Calculated properties

We ran transition-state theory on optB88-vdW//r2SCAN+rVV10 on the reaction O-[C4H12NSi]* + MoO2Cl2 → O-MoO2Cl* + [C4H12NSi]Cl at a full inhibitor layer of bis(dimethylamino)dimethylsilane (bound by SiMe2(NMe2)2 + H* → SiC4H12N* + C2H7N; 1.7 per nm²), less one molecule per cell, on amorphous HfO2 with 6.7 OH per nm² (1.19 nm² cell, gas at 10 Pa) (remark: not checked against measurements; one patch of a glass that a learned potential made; with estimated vibrations) and found that its log10 of the rate constant of the reaction from the adsorbed state in s⁻¹ (400 °C) is -1.5.